Calculated properties

crystal	system	functional	remark	result
Al substituting for Ni at the coincidence interface of NiAl(110) with bcc Ta(110)	antisite density one per 0.70 nm², 2:3 coincidence cell, 0° rotation, Ta strained by 0.1% and 0.1%	r²SCAN	this method missed its lab check; an idealized interface, with no sites tried inside the Ta; the conductor would break within itself first	Rice-Wang change in the work of separation per antisite atom (negative if embrittling) (antisite atom on the Ta fracture surface) -0.17 eV; change in the work of separation per area (antisite atom on the Ta fracture surface) -0.04 J/m²
NiAl (CsCl prototype), Σ3 (111)[1-10] symmetric tilt grain boundary, Ni on Al site	antisite atoms at a planar density of 1 per 0.57 nm²	r²SCAN	not checked against measurements	Rice-Wang change in the work of separation per antisite atom (negative if embrittling) (antisite atom at its most stable site on either fracture surface) -0.16 eV; change in the work of separation per area (antisite atom at its most stable site on either fracture surface) -0.05 J/m²; free-surface segregation energy from a substitutional site in bulk NiAl (negative if bound) (antisite atom at its most stable site on either fracture surface) -0.24 eV
Si substituting for Co at the coincidence interface of Si-terminated CoSi2(111) with two sheets of graphene	Γ_antisite = 1/(1.10 nm²), surface cells 3:7, twist θ = 10.9°, graphene strain ε = 0.1% and 0.1%	RPBE+D4	the same calculation in r2SCAN missed its lab check; an idealized interface, with no sites tried inside the graphene	Rice-Wang change in the work of separation per antisite atom (negative if embrittling) (antisite atom on the CoSi2 fracture surface) 0.06 eV
WSi2 (C11b), (112)[1-10] symmetric tilt GB, W on Si site	antisite atoms at a planar density of 1 per 0.82 nm²	PBEsol	not checked against measurements	Rice-Wang change in the work of separation per antisite atom (negative if embrittling) (antisite atom left where the cleavage finds it) 0.14 eV
Ni substituting for Si at the (110) twin boundary in MnP-type NiSi	one antisite atom per 0.68 nm²	PBEsol	not checked against measurements; the fracture surfaces are metastable	Rice-Wang change in the work of separation per antisite atom (negative if embrittling) (antisite atom at its most stable site on either fracture surface) 0.27 eV
Mo-for-Si substitution at the CSL interface of tetragonal MoSi2(110) and WC-type TaN(0001) (N-terminated)	4:9 surface-cell coincidence at 0.1° rotation, TaN strained by 2.8% and 2.5%, one antisite atom per 0.71 nm²	r²SCAN	this method missed its lab check; an idealized interface, with no sites tried inside the TaN; the host has moments that may be an artifact; the fracture surfaces are metastable	Rice-Wang change in the work of separation per antisite atom (negative if embrittling) (antisite atom on the TaN fracture surface) -0.84 eV; change in the work of separation per area (antisite atom on the TaN fracture surface) -0.19 J/m²
substitutional Al on the Sc site at the Al3Sc(111)/Ti(0001) coincidence interface	antisite density one per 0.87 nm², 1:4 coincidence cell, 0° rotation, Ti strained by -1.6% and -1.6%	r²SCAN	this method missed its lab check; an idealized interface, with no sites tried inside the Ti; the conductor would break within itself first	Rice-Wang change in the work of separation per antisite atom (negative if embrittling) (antisite atom on the Al3Sc fracture surface) 0.72 eV; change in the work of separation per area (antisite atom on the Al3Sc fracture surface) 0.13 J/m²
Mo substituting for Si at the coincidence interface of tetragonal MoSi2(110) with Ti(0001)	antisite density one per 0.71 nm², 4:9 coincidence cell, 0.1° rotation, Ti strained by 2.8% and 2.5%	r²SCAN	this method missed its lab check; an idealized interface, with no sites tried inside the Ti; a lower, rearranged form isn't counted; the conductor would break within itself first	Rice-Wang change in the work of separation per antisite atom (negative if embrittling) (antisite atom on the MoSi2 fracture surface) -0.78 eV; change in the work of separation per area (antisite atom on the MoSi2 fracture surface) -0.18 J/m²
Cu substituting for Al at the coincidence interface of Al-terminated θ-CuAl2(001) with Ti(0001)	antisite density one per 1.08 nm², 3:15 coincidence cell, 15° rotation, Ti strained by 0.1% and -3.6%	PBEsol	the same calculation in r2SCAN missed its lab check; an idealized interface, with no sites tried inside the Ti; the partner has distorted; the interface was relaxed in a higher electronic state; the conductor would break within itself first	Rice-Wang change in the work of separation per antisite atom (negative if embrittling) (antisite atom on the Ti fracture surface) 0.61 eV
Al substituting for Ru at the coincidence interface of RuAl(110) with N-terminated TiN(111)	one antisite atom per 1.64 nm², matched at 13:21 surface cells, rotated by 11.3°, TiN strained by 1.7% and -1.2%	RPBE	the same calculation in r2SCAN missed its lab check; an idealized interface, with no sites tried inside the TiN	Rice-Wang change in the work of separation per antisite atom (negative if embrittling) (antisite atom on the RuAl fracture surface) 0.24 eV
Cu substituting for Al at the coincidence interface of Al-terminated θ-CuAl2(001) with TiN(001)	1:4 surface-cell coincidence at 0° rotation, TiN strained by 0.3% and 0.3%, one antisite atom per 0.72 nm²	PBEsol	the same calculation in r2SCAN missed its lab check; an idealized interface, with no sites tried inside the TiN	Rice-Wang change in the work of separation per antisite atom (negative if embrittling) (antisite atom on the TiN fracture surface) 2.87 eV
Al substituting for Co at the coincidence interface of CoAl(110) with Si-terminated 3C-SiC(111)	one antisite atom per 0.90 nm², matched at 8:11 surface cells, rotated by 12.4°, SiC strained by 3.1% and -3.3%	RPBE	the same calculation in r2SCAN missed its lab check; an idealized interface, with no sites tried inside the SiC; the host has moments that may be an artifact; the interface was relaxed in a higher electronic state	Rice-Wang change in the work of separation per antisite atom (negative if embrittling) (antisite atom on the CoAl fracture surface) -0.76 eV